r²SCAN shifted to the HSE06 gap predicts that B6Be4O12Se (space group I-43m, no. 217) has a direct-transition absorption onset at α = 10 × 10⁴ cm⁻¹ of 8.68 eV, a coefficient of direct absorption for 589 nm light of 0.00 per μm and an ideal solar conversion efficiency of a 0.5 micron thick PV cell without phonon-assisted absorption of 0.0 %.